Calculated properties

[HSE06-D3(BJ)//r²SCAN+rVV10] clean InP(001) with the (2×4) mixed-dimer reconstruction, neutral Cd atom on In's site, surface supercell of 2.77 nm² (remark: r2SCAN+rVV10 missed its lab check): segregation energy from the sixth atomic layer to the top atomic layer (negative if favourable) = -0.42 eV, segregation energy from the sixth atomic layer to the second atomic layer (a fourfold site next to one cation) (negative if favourable) = -0.18 eV, segregation energy from the sixth atomic layer to the second atomic layer (a fourfold site next to two cations) (negative if favourable) = -0.34 eV, segregation energy from the sixth atomic layer to the second atomic layer (a threefold site next to one cation) (negative if favourable) = -0.57 eV, segregation energy from the sixth atomic layer to the fourth atomic layer (negative if favourable) = -0.26 eV
[RPBE//r²SCAN+rVV10] clean AlAs (110) facet, neutral Ge atom on Al's site, surface supercell of 1.36 nm² (remark: r2SCAN+rVV10 missed its lab check): segregation energy from the sixth atomic layer to the top atomic layer (negative if favourable) = -0.79 eV, segregation energy from the sixth atomic layer to the second atomic layer (negative if favourable) = -0.25 eV, segregation energy from the sixth atomic layer to the third atomic layer (negative if favourable) = -0.26 eV, segregation energy from the sixth atomic layer to the fourth atomic layer (negative if favourable) = -0.13 eV